When a Co atom occupying an Al lattice site in α-Al2O3 (charge -2, spin 1, about C3 symmetry, nucleus: O with 4 Al at 1.81 to 2.08 Å, 4.23 Å from the atom with the most spin, mean of 3 alike) is calculated with DD-PBE0 on HSE06 geometries (remark: the sign means little, as η is near 1), the CQ(¹⁷O) is 2.20 MHz.

We ran HSE on Rh on Al's site in Ga7AlAs8 (space group F-43m) (an ordered alloy) (remark: a lower state may be missing; unreliable, as a larger cell changes the relaxation energy greatly) and found that its lattice reorganization energy λ (e⁻ capture, initial q = +1) is 0.17 eV and its mean phonon energy ħω for electron capture at q = +1 is 20 meV.

When an O atom (bonded to 2 In and 2 Ga; to 1 In and 2 Ga without the defect; 3.03 Å from the defect) at interstitial H (charge -1; as H on metal; nearest metals Ga at 1.5 Å, In at 2.3 Å, Ga at 2.3 Å, Ga at 3.5 Å and Ga at 3.5 Å) in indium gallium oxide (amorphous, 1 In per 5 Ga) is calculated with r²SCAN (remark: such values missed their lab check; a learned potential made the glass; usually not the lowest form at this charge; includes a lasting rearrangement of the glass), the C_Q(¹⁷O) is -4.88 MHz and the EFG asymmetry parameter η is 0.41.

When the reaction OCCH2CC(O)O* → CH2CC(O)O* + CO* on Ir(100) is calculated with optB88-vdW//rev-vdW-DF2 (remark: not checked against measurements), the ΔEr (each adsorbed species calculated separately) is -0.80 eV.